r²SCAN+rVV10 gives an unsupported ultrathin film of alpha-phase Al2O3 (corundum, R-3c) consisting of 12 cation layers parallel to (10-10) (Miller indices refer to a 4.8 × 4.8 × 13.0 Å cell, 2 O per 62 Å² cell on each surface replaced by 2 Cl each) (remark: not checked against measurements) a cation layer 1–2 spacing change vs. bulk (layer 1 at surface, avg. of both sides) of 9.3 %, a cation layer 2–3 spacing change vs. bulk (layer 1 at surface, avg. of both sides) of 1.1 %, a cation layer 3–4 spacing change vs. bulk (layer 1 at surface, avg. of both sides) of -0.6 %, a cation layer 4–5 spacing change vs. bulk (layer 1 at surface, avg. of both sides) of 0.8 %, a cation layer 5–6 spacing change vs. bulk (layer 1 at surface, avg. of both sides) of -0.6 % and a cation layer 6–7 spacing change vs. bulk (layer 1 at surface, avg. of both sides) of 0.5 %.
r²SCAN+rVV10 predicts that a free-standing (001) film of 6 cation layers cut from α-PbO2-type (Pbcn) TiO2 (indexed on a 4.5 × 5.5 × 4.9 Å cell, 2×1 cell, with 2 HF taken up on each face per 50 Å² cell) (remark: not checked against measurements) has a cation layer 1–2 spacing change vs. bulk (layer 1 at surface, avg. of both sides) of 0.2 %, a cation layer 2–3 spacing change vs. bulk (layer 1 at surface, avg. of both sides) of 0.9 % and a cation layer 3–4 spacing change vs. bulk (layer 1 at surface, avg. of both sides) of -0.7 %.
r²SCAN+rVV10 predicts that a free-standing (110) film of 2 cation layers cut from tetragonal (P42/nmc) Hf0.5Zr0.5O2 (indexed on a 3.6 × 3.6 × 5.2 Å cell, Hf and Zr in alternate planes, in-plane lattice relaxed, with areas as cut, bare) (remark: this method missed its lab check; the film left that phase as it relaxed, and what it became depends on the search) has a cation layer 1–2 spacing change vs. bulk (layer 1 at surface, avg. of both sides) of -5.1 %.
r²SCAN+rVV10 predicts that an unsupported ultrathin film of rutile-phase SnO2 (P42/mnm) consisting of 4 cation planes parallel to (110) (2 by 1 cell, each surface having taken up 4 HF for every 43 Å²) (remark: not checked against measurements) has a cation layer 1–2 spacing change vs. bulk (layer 1 at surface, avg. of both sides) of -0.1 % and a cation layer 2–3 spacing change vs. bulk (layer 1 at surface, avg. of both sides) of 0.1 %.
r²SCAN+rVV10 gives a free-standing (101) film of 8 cation layers cut from polar orthorhombic (Pca21) ZrO2 (polar axis c, with 1 × (O added as a peroxide) on each face per 37 Å² cell) (remark: not checked against measurements; it may have no barrier to the lower form; only metastable) an expansion (+) or contraction (−) of the 1–2 cation layer spacing relative to bulk (numbering starts at the face the polarization points toward) of -4.6 %, an expansion (+) or contraction (−) of the 2–3 cation layer spacing relative to bulk (numbering starts at the face the polarization points toward) of 3.8 %, an expansion (+) or contraction (−) of the 3–4 cation layer spacing relative to bulk (numbering starts at the face the polarization points toward) of 2.5 %, an expansion (+) or contraction (−) of the 4–5 cation layer spacing relative to bulk (numbering starts at the face the polarization points toward) of 0.4 %, an expansion (+) or contraction (−) of the 5–6 cation layer spacing relative to bulk (numbering starts at the face the polarization points toward) of 3.0 % and an expansion (+) or contraction (−) of the 6–7 cation layer spacing relative to bulk (numbering starts at the face the polarization points toward) of 6.2 %.
r²SCAN+rVV10 gives a free-standing wurtzite (P6_3mc) ZnO(11-20) slab with 10 cation layers (1 O per face in a 29 Å² surface unit cell, each replaced with 2 Cl) (remark: not checked against measurements) a cation layer 1–2 spacing change vs. bulk (layer 1 at surface, avg. of both sides) of 10.1 %, a cation layer 2–3 spacing change vs. bulk (layer 1 at surface, avg. of both sides) of -6.5 %, a cation layer 3–4 spacing change vs. bulk (layer 1 at surface, avg. of both sides) of 3.9 %, a cation layer 4–5 spacing change vs. bulk (layer 1 at surface, avg. of both sides) of -2.3 % and a cation layer 5–6 spacing change vs. bulk (layer 1 at surface, avg. of both sides) of 2.0 %.